Calculated properties

| Crystal | Space group | Case | Method | Remark | Result |
|---|---|---|---|---|---|
| fluorinated bixbyite In2O3(111) with 3.4 F/nm² | - | reaction In* + 3 F* + C2H6(g) → In vacancy + InF2(C2H5)(g) + HF(g) at a top In atom (originally bonded to 3 O and 3 F), 1.78 nm² cell | ωB97M-V//r²SCAN+rVV10 | r2SCAN+rVV10 missed its lab check on which materials etch | overall reaction energy, normalised to the number of atoms removed 7.08 eV |
| a-InGaZnO4 model prepared by cooling at 270 K/ps | - | O atom (bonded to 3 In and 1 Ga; 2.78 Å from the defect) at an O vacancy holding two H (charge 0; as two H on metals; the missing O was bonded to 2 In and 1 Ga; nearest metals Ga at 1.8 Å, In at 2.3 Å, Zn at 2.8 Å, In at 2.9 Å and Zn at 3.5 Å) | r²SCAN | such values missed their lab check; a learned potential made the glass; includes a lasting rearrangement of the glass | C_Q (e²qQ/h) of ¹⁷O 2.79 MHz; EFG asymmetry parameter η 0.31 |
| adlayer of acac on Si-terminated CoSi2(111) | - | 1.49 nm² cell, acac: acetylacetonate | RPBE//rev-vdW-DF2 | not checked against measurements; the surface itself rearranges; a forced packing, past saturation | E_f/adsorbate (mean) at 6.1 per nm², gas references CH4, H2O and H2 8.41 eV |
| RhAl (rhodium aluminide) | Pm-3m | Mo substituting for Rh at the (110) antiphase boundary, with a shift of 1/2[1-11], after sliding sideways from the ideal structure | r²SCAN | - | net atomic charge of Mo from Bader analysis, site nearest the fault plane -1.02 e; distance between molybdenum and its closest atom, for Mo on the site nearest the fault plane 2.598 Å; molybdenum Bader net charge away from the fault (bulk-like site) -2.16 e; nearest-neighbor distance of Mo far from the fault 2.571 Å; V_rel (far from the fault) 3.2 Å3 |
| half-monolayer (2×1) phase of O in triply coordinated sites on Mo(110) | - | surface Mo atom (bonded to O and 10 Mo, and to C of the adsorbate; 1.1 Å below the adsorbate-free surface's top heavy atom; one of 2 alike) beside reacted HfCp2Me2 (split into C11H13Hf (on O) and CH3 (on Mo)), coverage 0.89 per nm² | r²SCAN ΔSCF on r²SCAN+rVV10 geometries | its lab check passed, but had no case like this; other products may be lower | Mo 3d5/2 core-level binding energy (CLBE, Fermi-level reference, aligned to one measured peak) 228.14 eV; XPS chemical shift of Mo 3d5/2 from the substrate component 0.24 eV; initial-state term of ΔEB(Mo 3d5/2) relative to the substrate line 0.33 eV; core-hole screening contribution to the Mo 3d5/2 BE shift relative to the substrate signal -0.09 eV |
| AlMe2Cl adsorbed on Ir(111), with a quarter layer of O in fcc hollows (2×2) | - | coverage 0.98 per nm², intact | rev-vdW-DF2 | at best metastable, as a reacted form is lower in r2SCAN+rVV10 | shortest Al-O bond length between adsorbate and surface 1.86 Å |
| gas-phase reaction Se(SH)2 → Se(SH) + SH | - | - | ωB97M-V//PBE0-D3(BJ) | not checked against measurements | bond dissociation enthalpy at 298 K 213.5 kJ mol⁻¹; Gibbs free energy change of the reaction at 298 K and 1 bar 169 kJ mol⁻¹; Gibbs free energy change of the reaction at 500 K and 1 bar 139 kJ mol⁻¹; Gibbs free energy change of the reaction at 700 K and 1 bar 110 kJ mol⁻¹ |
| polar orthorhombic (Pca21) Hf0.25Zr0.75O2 with uncompensated vacancies on 1.56% of the O sites | - | stress-free, one quasi-random Zr24Hf8O63 cell, single domain, axis 1 the long one and 3 along the polarization as counted from fluorite | DFT-LDA | not checked against measurements | stress-form piezoelectric constant (e33) -1.91 C/m2; stress-form piezoelectric constant (e31) -1.16 C/m2; stress-form piezoelectric constant (e32) -1.61 C/m2; stress-form piezoelectric constant (e15) -0.17 C/m2; stress-form piezoelectric constant (e24) 0.75 C/m2 |
| hydroxylated α-Al2O3(0001), with 15.3 bridging OH per nm² | - | F atom (in F5Mo; bonded to Mo) of the adsorbed product of the step O-H* + MoF6 → O-MoF5* + HF, coverage 0.73 per nm² | HSE06 ΔSCF on r²SCAN+rVV10 geometries | not checked against measurements; the product may have lower forms; less sure, as electrons probably drifted into a level that the hole pulls down; a charge-transfer final state, so the main line may lie higher | F 1s XPS chemical shift referenced to the F atom bonded to Mo in the free MoF6 molecule -4.42 eV |
| Ru_4 on ML 1T-PtSe2 | - | unreacted with the surface | r²SCAN+rVV10 | this method missed its lab check; rests on an intact structure that is metastable against reacting with the surface | energy of the heaped or upright form less the flat-lying form -0.57 eV |
| rutile titanium(IV) oxide | - | Mn_i | DD-RSH-CAM | a lower state may be missing; this method missed its lab check on levels | ZPL energy for electron capture by the +4 charge state 2.32 eV; relaxation energy E_rel (electron capture, initial charge +4) 1.39 eV; average phonon energy for electron capture in charge state +4 78 meV; Huang–Rhys factor S (lower bound, electron capture, q = +4) 17.8; classical barrier for electron capture by multiphonon emission at a center of charge +4 0.16 eV; emission peak energy for radiative electron capture in charge state +4 0.93 eV |
| pristine Pt(111) | - | reaction Hf(NMe2)4 → C8H23HfN4* + H* (by C-H scission; Hf(NMe2)4 = tetrakis(dimethylamido)hafnium) at a full inhibitor layer of (dimethylamino)trimethylsilane (bound by SiMe3(NMe2) → SiC5H14N* + ½ H2; 1.8 per nm²), 1.67 nm² cell | r²SCAN+rVV10 | not checked against measurements; from a constrained structure, not a true saddle | transition-state energy referenced to the reactants at infinite separation -0.17 eV; ΔE‡ (from the adsorbed state) 0.62 eV; shift of the transition-state energy by the inhibitor, inhibited less uninhibited surface, each at its best site 3.35 eV |